First-principles data

## CoFeB$_2$ (No. 31)
PET-OMat-S (machine-learned potential) results
formation energy from the elements: -0.4 eV/atom

## AlScCu$_2$O$_4$ (No. 187), 2:2 superlattice
DFT-PBEsol results
formation energy from the elements: -2.2 eV/atom

## Mo$_2$W$_2$NbTa (No. 38), 1:1 superlattice
DFT (LDA) results
formation energy from the elements: -0.1 eV/atom

## PdNiGeSi (Pm)
MACE-MPA-0 (machine-learned potential) results
formation energy from the elements: -0.4 eV/atom

## CeLaCl$_6$ (No. 174)
DFT-PBEsol results
remark: doubtful: it includes the strain energy of another functional's geometry
formation energy from the elements: -2.4 eV/atom

## SnHfPbBaO$_6$ (No. 123), 2:2 superlattice
SCAN results
remark: doubtful: it includes the strain energy of another functional's geometry
formation energy from the elements: -2.6 eV/atom

## IrNiPtCu3 (P3m1), 2 + 2 superlattice
SevenNet-0 (machine-learned potential) results
formation energy from the elements: 0.0 eV/atom

## RuAlBi$_2$O$_6$ (No. 146), 2:2 superlattice
MACE-MPA-0 (machine-learned potential) results
formation energy from the elements: -1.6 eV/atom